Simulation summary

crystal; space group; system; method; remark; result
monoclinic ZrO₂; -; zirconium self-interstitial, charge -1, spin 1/2, about C1 symmetry, nucleus: Zr with 6 O at 2.13 to 2.48 Å and 2 Zr at 2.63 to 2.67 Å, part of the defect, 2.67 Å from the atom with the most spin; r²SCAN on HSE06 geometries; not checked against measurements; quadrupolar coupling constant of ⁹¹Zr -53.4 MHz
ordered Hf₀.₅Zr₀.₅O₂; #7; nitrogen interstitial, polar orthorhombic phase, Hf and Zr in alternate (001) planes, charge +2, spin 1/2, about C1 symmetry, nucleus: Zr with 6 O at 2.06 to 2.25 Å and 1 N at 2.16 Å, 2.16 Å from the atom with the most spin; HSE06 hybrid DFT; -; "quadrupolar coupling constant of ⁹¹Zr -40.1 MHz; EFG asymmetry (V_xx − V_yy)/V_zz 0.79; ∫(ρ↑ − ρ↓) dV over the atom's Voronoi cell -0.004 electrons; s-projected spin magnetization within the atom's PAW sphere -0.001 electrons; d-orbital spin population in the atom's PAW sphere -0.004 electrons"